With HISS, we obtain for an O vacancy near the interface of HfO2/SiO2 on the (001) surface of Si (2.8 Å from the second SiO2/HfO2 interface, numbered 3, into amorphous HfO2, 4 Hf bonded) (remark: one site in one model; a metastable level in HSE06; a nearby site is lower; a lower state of another sort isn't counted; the same calculation in HSE06 missed its lab check) a Fermi energy relative to the Si VBM at which charge states +1 and 0 are equally stable of 0.51 eV. Calculations on a Si vacancy near the interface of Al2O3 on Si(001) (8.6 Å into the Si from interface 1, the upper (001) face of Si against Al2O3, at a site bonded to 4 Si) with TASK (remark: one site in one model; a nearby site is lower; a lower state of another sort isn't counted; the defect moves or rebonds away from this site; the same calculation in HSE06 missed its lab check) yield a Fermi energy relative to the Si VBM at which charge states 0 and -1 are equally stable of 0.53 eV. With TASK, we obtain for a Si monovacancy near the interface between Si3N4 and Si(111) (0.7 Å on the Si side of interface 1, site with 1 N and 3 Si bonded neighbours) (remark: one site in one model; one charge is only metastable; a nearby site is lower; a lower state of another sort isn't counted; the same calculation in HSE06 missed its lab check) a Fermi energy relative to the Si VBM at which charge states -1 and -2 are equally stable of 1.12 eV. Calculations on the B_Si–H complex near the Si(001)/Si4O5N2 interface (d_int = 7.7 Å (in Si, from interface #1)) with TASK (remark: one site in one model; one charge is only metastable; the same calculation in HSE06 missed its lab check) yield a Fermi energy relative to the Si VBM at which charge states 0 and -1 are equally stable of 1.19 eV.